compound & system & method & remark & principal ¹⁷O hyperfine value (smallest in size) [MHz] & principal ¹⁷O hyperfine value (middle in size) [MHz] & principal ¹⁷O hyperfine value (largest in size) [MHz] & core-polarization part of the isotropic ¹⁷O hyperfine coupling [MHz] \\
\hline
monoclinic hafnium dioxide & nearest-neighbor Sc$_{\mathrm{Hf}}$–Zr$_{\mathrm{Hf}}$ pair, charge +1, spin 1, about C1 symmetry, nucleus: O with 1 Sc at 2.16 Å and 2 Hf at 2.16 to 2.23 Å, with the most spin & HSE06 hybrid DFT & - & 38.4 & 38.6 & -144 & 51.6 \\
alpha-quartz silicon(IV) oxide & nearest-neighbor F$_{\mathrm{O}}$–S$_{\mathrm{O}}$ pair, charge 0, spin 1/2, about C1 symmetry, nucleus: O with 2 Si at 1.61 Å, 5.04 Å from the atom with the most spin & HSE06 hybrid DFT & this charge is never the stable one & -2.98 & -2.99 & -4.47 & 0.28 \\
rock-salt magnesium monoxide & nearest-neighbor Ga$_{\mathrm{Mg}}$–Ga$_{\mathrm{Mg}}$ pair, charge +1, spin 1/2, about C2v symmetry, nucleus: O with 1 Ga at 2.07 Å and 5 Mg at 2.09 to 2.13 Å, 2.07 Å from the atom with the most spin, mean of 2 alike & HSE06 hybrid DFT & this charge is never the stable one & -104 & -105 & -134 & 5.81 \\
c-indium sesquioxide & Ag$_{\mathrm{In}}$ center, charge +1, spin 1/2, on the In site with 6 O at a mean 2.18 Å, about Ci symmetry, nucleus: O with 1 Ag at 2.04 Å and 3 In at 2.21 to 2.26 Å, 2.04 Å from the atom with the most spin, mean of 4 alike & HSE06 hybrid DFT & - & -2.65 & -2.76 & -22.6 & 5.22 \\